{"compound": "MnFeCo2", "space_group": "P2/m", "system": "-1.2% biaxial strain in the (010) plane", "method": "DFT (PBEsol)", "longest distance from Fe to its first shell of neighbours [Å]": 2.411, "strain normal to the (010) plane [%]": 0.863}
{"compound": "FePtNi2 intermetallic", "space_group": "Pmma", "system": "uniaxial strain ∥ [100]: -2.4%", "method": "DFT (PBEsol)", "longest distance from Fe to its first shell of neighbours [Å]": 2.766, "mean transverse strain [%]": 0.717}
{"compound": "iron nickel boride FeNiB2", "space_group": "Amm2", "system": "(001) biaxial strain, ε = -2.4%", "method": "DFT (PBE)", "longest distance from Fe to its first shell of neighbours [Å]": 2.158, "strain normal to the (001) plane [%]": 2.011}
{"compound": "FeCo2NiB4", "space_group": "Pm", "system": "at 4 GPa", "method": "DFT (PBE)", "longest distance from Fe to its first shell of neighbours [Å]": 2.143, "change in volume [%]": -1.443}
{"compound": "titanium bismuth iron oxide TiBiFe2O6", "space_group": "R3", "method": "DFT (PBEsol)", "remark": "not the ground state; doubtful: the result may have an error that comes from the set-up or the analysis", "longest distance from Fe to its first shell of neighbours [Å]": 2.185}
{"compound": "Fe2PtNi intermetallic", "space_group": "P2/m", "system": "(001) biaxial strain, ε = -1.5%", "method": "DFT (PBE)", "longest distance from Fe to its first shell of neighbours [Å]": 2.633, "strain normal to the (001) plane [%]": 0.907}
{"compound": "La3FeAl2O9", "space_group": "Cmmm", "system": "+1.5% biaxial strain in the (001) plane", "method": "DFT (PBEsol)", "longest distance from Fe to its first shell of neighbours [Å]": 1.987, "strain normal to the (001) plane [%]": 0.038}
{"compound": "WFe intermetallic", "space_group": "Cmmm", "method": "DFT (PBEsol)", "longest distance from Fe to its first shell of neighbours [Å]": 3.131}
{"compound": "FePdNi intermetallic", "space_group": "Imm2", "system": "uniaxial strain ∥ [010]: -2%", "method": "DFT (PBEsol)", "longest distance from Fe to its first shell of neighbours [Å]": 2.844, "mean transverse strain [%]": 0.945}
{"compound": "MnFe2 intermetallic", "space_group": "Cmme", "method": "DFT (PBEsol)", "longest distance from Fe to its first shell of neighbours [Å]": 2.427}
{"compound": "Mn2Fe3Co3 intermetallic", "space_group": "Pmm2", "method": "DFT (PBEsol)", "remark": "doubtful", "longest distance from Fe to its first shell of neighbours [Å]": 2.446}
{"compound": "iron nickel phosphide FeNiP", "space_group": "Pm", "system": "(010) biaxial strain, ε = -1%", "method": "DFT (PBE)", "longest distance from Fe to its first shell of neighbours [Å]": 2.712, "strain normal to the (010) plane [%]": 1.101}
{"compound": "FePt2Ni9 intermetallic", "space_group": "Cmmm", "system": "(001) biaxial strain, ε = +1.5%", "method": "DFT (PBE)", "longest distance from Fe to its first shell of neighbours [Å]": 2.603, "strain normal to the (001) plane [%]": -1.888}
{"compound": "MnFe2Pd2Ni7 intermetallic", "space_group": "Pmm2", "system": "uniaxial strain ∥ [010]: -0.8%", "method": "DFT (PBE)", "longest distance from Fe to its first shell of neighbours [Å]": 2.617, "mean transverse strain [%]": 0.298}
{"compound": "Fe4Co3Pt intermetallic", "space_group": "Cmmm", "system": "uniaxial strain ∥ [010]: +1%", "method": "DFT (PBEsol)", "longest distance from Fe to its first shell of neighbours [Å]": 2.859, "mean transverse strain [%]": -0.344}
{"compound": "CrFePtPd", "space_group": "Pmm2", "method": "DFT (PBEsol)", "longest distance from Fe to its first shell of neighbours [Å]": 2.698}